When SiGe (F-43m) with Sb on 6.25% of the Ge sites (1.5×10²¹ cm⁻³) (ordered alloy, periodic array of neutral dopants, at the undoped r2SCAN lattice, no spin-orbit coupling) is calculated with TASK on r2SCAN geometries (remark: not checked against measurements), the shift of the valence band edge on doping (aligned at the host's cores) is -0.088 eV, the spectral weight kept by the valence band edge is 99 %, the share of the valence band edge on Sb is 4.9 %, the shift of the conduction band edge on doping (aligned at the host's cores) is -0.145 eV, the spectral weight kept by the conduction band edge is 96 % and the share of the conduction band edge on Sb is 8.0 %.

When SnCl2(OH)⁻ (aq) (trigonal pyramidal, S = 0) is calculated with B3LYP-D4/C-PCM with no outer waters, the O-H bond length of the most positive H is 0.971 Å, the zero-point energy is 35.0 kJ/mol and the coordination number of Sn is 3.

We ran PBEsol on the Ti vacancy defect on the Mn5Si3-type Ti5Si3(10-11) surface terminated by both Si and Ti atoms (bulk-truncated surface, most stable termination) (remark: the same calculation in r2SCAN missed its lab check on pure metals' adatoms; uses lower magnetic states in which it wasn't relaxed; the path runs obliquely to this direction) and found that its migration barrier (along [010]) is 2.39 eV, its activation energy of diffusion, formation plus migration (along [010], stoichiometric crystal at 300 °C) is 2.74 eV, its migration barrier (across [010]) is 2.39 eV and its activation energy of diffusion, formation plus migration (across [010], stoichiometric crystal at 300 °C) is 2.74 eV.

When titanium mononitride (TiN) (Fm-3m) (sheared along [1-10] on (110), cell otherwise free to relax) is calculated with r2SCAN (remark: this method missed its lab check; in r2SCAN an instability sets in before the peak), the ideal shear strength (first peak of the true stress) is 30.6 GPa and the ratio of the ideal strength to the shear modulus is 0.123.

We ran ωB97M-V//ωB97X-D3(BJ) on the gas-phase dissociation InMe(OAc)⁻ → InMe + OAc⁻ (remark: not checked against measurements) and found that its dissociation energy at 0 K is 1.51 eV.

We ran ωB97M-V/SMD//B3LYP-D4 with no outer waters on aqueous [NbO(C4H4O6)(OH)2]⁻ (distorted octahedral, singlet, ligand bound by 1 alcohol OH and 2 carboxyl O, protonated at alcohol O and coordinated alcohol O; ligand, in any protonation state: L-tartrate) and found that its HOMO energy is -10.098 eV, its LUMO energy (may be a diffuse state) is 0.663 eV, its continuum solvation energy is -300.9 kJ/mol and its dipole moment (about the center of mass) is 12.26 D.

When the point defect Ti_Hf in monoclinic hafnium dioxide (net magnetization 0 μB (q = 0), 1 μB (q = -1)) is calculated with r2SCAN (remark: this method missed its lab check), the transition level above valence band (0/-1) is 3.31 eV and the transition level below conduction band (0/-1) is 1.27 eV.

We ran rev-vdW-DF2//r2SCAN+rVV10 on the removal of one surface atom as Mo(g) on N adsorbed on clean Mo(110), coverage 1.2 nm⁻² (A = 0.84 nm² per surface cell) (remark: not checked against measurements; an upper bound) and found that its removal energy (at the easiest site found, with any ligands taken from the surface) is 7.98 eV.

When the homogeneous gas-phase silylation step SiCl4 + SiH4 → SiH3SiCl3 + HCl is calculated with transition-state theory with Eckart tunneling on PW6B95-D3(BJ)//ωB97X-D3(BJ) (remark: not checked against measurements), the log10 of the rate constant in cm³ molecule⁻¹ s⁻¹ (100 °C, high-pressure limit) is -48.4, the log10 of the rate constant in cm³ molecule⁻¹ s⁻¹ (200 °C, high-pressure limit) is -40.8, the log10 of the rate constant in cm³ molecule⁻¹ s⁻¹ (300 °C, high-pressure limit) is -35.8 and the log10 of the rate constant in cm³ molecule⁻¹ s⁻¹ (400 °C, high-pressure limit) is -32.2.

When the reaction Hf(NMe2)4 → C8H23HfN4* + H* (by C-H scission; Hf(NMe2)4 = tetrakis(dimethylamido)hafnium) at a full inhibitor layer of acetic acid (bound by AcOH → C2H3O2* + ½ H2; 7.6 per nm²), less one molecule per cell, on clean Ru(0001) (slab cell with a surface area of 1.57 nm²) is calculated with optB88-vdW//r2SCAN+rVV10 (remark: not checked against measurements; a product has no bond to the surface, and might desorb), the reaction energy (from the separated reactants to the adsorbed products) is 0.09 eV.

When vacancy-mediated migration of Mg in nickel monoaluminide (NiAl) (Pm-3m) (substitutional on the Al site, paired with V_Al) is calculated with RPBE on r2SCAN geometries (remark: not checked against measurements), the solute-vacancy binding energy (positive if they attract) is 0.10 eV.

We ran binary-encounter-Bethe (BEB) theory on Hartree-Fock orbitals with an ωB97M-V threshold on gaseous WF5(NEtMe) (name: (ethylmethylamido)pentafluorotungsten) (remark: not checked against measurements; Hartree-Fock's electronic state may differ from DFT's) and found that its electron-impact ionization rate coefficient (Maxwellian electrons, kT = 2 eV) is 1.2e-16 m³/s, its electron-impact ionization rate coefficient (Maxwellian electrons, kT = 3 eV) is 1.2e-15 m³/s, its electron-impact ionization rate coefficient (Maxwellian electrons, kT = 5 eV) is 1e-14 m³/s and its electron-impact ionization rate coefficient (Maxwellian electrons, kT = 10 eV) is 7.6e-14 m³/s.

We ran ωB97M-V//r2SCAN+rVV10 on OH adsorbed on hydroxylated α-Al2O3(0001), with 15.3 bridging OH per nm² (molecularly adsorbed at 0.73 per nm²) (remark: not checked against measurements; at best metastable, as a reacted form is lower in r2SCAN+rVV10) and found that its adsorption energy (negative if bound) is -0.50 eV.

When a Ga atom (bonded to 5 O at 1.87 to 2.01 Å) in non-crystalline InGaZnO4 formed by cooling at 270 kelvin per picosecond (defect-free quenched configuration #8) is calculated with r2SCAN (remark: such values missed their lab check; a learned potential made the glass), the quadrupole coupling C_Q of ⁷¹Ga is 13.6 MHz and the field-gradient asymmetry η is 0.86.

When a surface O atom (bonded to Si, and to C of the adsorbate; 1.1 Å below the adsorbate-free surface's top heavy atom) beside reacted MeCHO (inserted into a surface Si-O bond) on amorphous SiO2 surface at a coverage of 4.1 F atoms per nm² (0.69 nm⁻² coverage) is calculated with PBEsol ΔSCF on r2SCAN+rVV10 geometries (remark: its lab check passed, but had no case like this; one small patch, and a learned potential made the glass; the surface is metastable, as it has a lower form; other products may be lower), the core-level O 1s binding energy (from the vacuum level of the adsorbate-free surface, calibrated to one measured line) is 538.55 eV and the core-level O 1s binding-energy shift (relative to the substrate's own line) is -0.23 eV.

When BH3 on the Si(100)-(2×1):Cl surface, one Cl on every dimer atom (molecularly adsorbed at 0.85 per nm²) is calculated with rev-vdW-DF2//r2SCAN+rVV10 (remark: not checked against measurements; at best metastable, as a reacted form is lower in r2SCAN+rVV10), the adsorption energy (against half a free B2H6 molecule) is 0.71 eV.

When atomic O on the Ni-terminated δ-Ni2Si(100) surface (axes b < a < c, the most weakly bound atom of an adsorbed layer of 9.6 O atoms/nm² (5 per cell), with the others left on the surface, most stable site) is calculated with rev-vdW-DF2 (remark: metastable, as a structure with another adatom moved lies lower), the largest displacement of a host atom (in the cell, from all its O atoms together) is 0.57 Å and the strain energy of the host lattice (in the cell, from all its O atoms together) is 1.53 eV.

When the aqueous cleavage of the Si-H bond of Si(SiH3)(CH3)(OH)-H (a cluster model of silicon with carbon) by water (microsolvated by 3 additional waters, in pure water, associative channel) is calculated with r2SCAN-D4/SMD//B3LYP-D4 (remark: this method missed its lab check; the change with temperature is unreliable), the log10 of the Eyring rate per bond in s⁻¹ (80 °C, in pure water) is -3.2 and the log10 of the Eyring rate per bond in s⁻¹ (160 °C, in pure water) is -1.9.

When vacancy-compensated P21/c ZrO2 with 12.5 cation% La and 3.12% of the O sites empty (dopants filling adjacent cation layers in sequence, layer normal along c of the polar phase) (Zr28La4O62 cell at its equilibrium lattice parameters) is calculated with PBEsol (remark: not checked against measurements), the shortest edge of the pseudocubic cell is 5.176 Å, the middle edge of the pseudocubic cell is 5.255 Å and the longest edge of the pseudocubic cell is 5.344 Å.

When an isolated pair of neutral Nb and Ta atoms (lowest electronic state found, relative to the separate atoms) is calculated with scalar-relativistic CCSD(T) (remark: not checked against measurements), the interaction energy (0.9 Å apart) is 353.4 eV and the interaction energy (1 Å apart) is 211.2 eV.

We ran r2SCAN+rVV10 on interstitial Ni in GeAsSe (Pnna) and found that its distance from the Ni atom to its nearest neighbour, Se (charge +1) is 2.32 Å and its distance from the Ni atom to its nearest neighbour, Ge (charge 0) is 2.28 Å.

We ran HSE06 on r2SCAN geometries on an In atom (bonded to 5 O; 3.71 Å from the defect) at an O vacancy holding one H (charge +1; as H on metal; the missing O was bonded to 4 In; nearest metals In at 2.1 Å, In at 2.1 Å, In at 2.4 Å, In at 2.5 Å and In at 3.6 Å) in amorphous In-Zn oxide (In:Zn = 1:1) (remark: such values missed their lab check, which had only other elements; a learned potential made the glass) and found that its quadrupole coupling C_Q of ¹¹⁵In is 377 MHz.

When the gas-phase reaction RuO4 → RuO3 + O is calculated with ωB97M(2)//PBE0-D3(BJ) (remark: not checked against measurements), the bond dissociation enthalpy at 298 K is 395.6 kJ/mol.

We ran PBEsol on r2SCAN geometries on Ni migration by the vacancy mechanism in TaC (Fm-3m) (on Ta's site, paired with a vacancy of Ta) (remark: the same calculation in r2SCAN missed its lab check; a lower path may be missing) and found that its activation energy of diffusion at a fixed vacancy concentration is 4.10 eV.